Within PBEsol + Landauer transport, the nitrogen-containing [1-10] symmetric tilt boundary Σ11(332) in bcc molybdenum (interstitial segregant, 4.3 atoms/nm² of boundary) (remark: the same calculation in r2SCAN missed its lab check on pure metals' clean boundaries; may not be converged) is found to have a RA_doped − RA_clean of 0.114 fΩ m², a specific resistance of 1.00 fΩ m², a mean probability of electron backscattering at the interface of 55.5 % and a Landauer conductance per unit area of 0.5548 ×10¹⁵ S/m².
Within LAK + Landauer transport, Mg at the Σ5 (210)[001] symmetric tilt grain boundary in fcc Cu (solute in place of Cu, solute density per area 7.0 nm⁻²) (remark: the same calculation in r2SCAN missed its lab check on pure metals' clean boundaries; may not be converged) is found to have a RA_doped − RA_clean of 0.083 fΩ m², a specific resistance of 0.228 fΩ m², a mean probability of electron backscattering at the interface of 20.8 % and a Landauer conductance per unit area of 0.9149 ×10¹⁵ S/m².